- C21H12ClN3O in P-1: DFT-HSE06 calculated band gap 3.1 eV
- monoclinic Ni3Fe7 in C2/m: DFT-r2SCAN (remark: metallic, and in good metals electrons carry most of the heat) bulk over shear modulus 2.72, longitudinal sound speed 5.83 km/s, transverse sound speed 2.90 km/s, mean sound speed 3.25 km/s, Debye temperature 428 K, minimum lattice thermal conductivity 1.3 W/(m K); vs measured: Fe0.7Ni0.3 (alloy, fcc, Fm-3m): longitudinal speed of sound 4.65 km/s (polycrystal, 298 K, austenitic, 30% Ni, ultrasonic), transverse speed of sound 2.69 km/s (polycrystal, 298 K, austenitic, 30% Ni, ultrasonic)
- orthorhombic Fe2Mn6Ca7SrO24 in Amm2: r2SCAN+U nearest neighbours (Mn–O) 1.88 Å, nearest neighbours (Fe–O) 1.90 Å, nearest neighbours (Ca–O) 2.30 Å, nearest neighbours (Sr–O) 2.39 Å
- tetragonal Ba2Zn4Ge3Bi in P-4m2: DFT-r2SCAN quadrupole coupling size (Bi) 592 MHz, highest NQR line (Bi) 98.7 MHz